Simulation summary

amorphous SiO2 with 4.1 OH per nm², band of the rock of CH3 bonded to Si (the highest in wavenumber of 3 such; 2 modes per cell) at the reacting site after the step O-H* + SiMe3Cl → O-SiMe2Cl* + CH4, 1.5 nm² cell by rev-vdW-DF2 (remark: not checked against measurements; one small patch, and a learned potential made the glass; the product may have lower forms) -> surface-normal component of the infrared intensity per cell 36 km/mol
(110)-oriented silicon with hydrogen surface termination outside the reaction site, band of the bend of SiH bonded to Ge and two Si (2 modes per cell) at the reacting site before the step SiH4(g) → SiH3* + H* (at two bonded surface atoms (bare Ge and bare Ge)), simulation cell of 1.3 nm² by PBEsol (remark: not checked against measurements; rough, from few k-points) -> IR intensity per cell summed over both in-plane directions 510 km/mol